Computed values

formula, symmetry, case, theory, result
K₂PbSSe, No. 2, "As-on-Se substitution (AsSe), 1 in 6", HSE06, computed largest gap near EF 0.824 eV; computed ε(lowest unoccupied) − ε(highest occupied) 0.577 eV; total spin moment ms of the cell 1 Bohr magnetons; maximum atom-resolved spin moment 0.423 Bohr magnetons
CdPb₂SeTe₂, No. 164, "neutral Te-on-Pb antisite (TePb), 24-atom cell", M05-2X, computed largest gap near EF 2.863 eV; computed ε(lowest unoccupied) − ε(highest occupied) 2.863 eV
NbV3O10, Pm, "Ta substituting for V (site 1 of 3), 8.33% Ta", HISS, computed largest gap near EF 3.917 eV; computed ε(lowest unoccupied) − ε(highest occupied) 3.917 eV
CrFrSe₂, No. 160, -, HSE06, computed largest gap near EF 1.632 eV; computed ε(lowest unoccupied) − ε(highest occupied) 1.632 eV; maximum atom-resolved spin moment 3.271 Bohr magnetons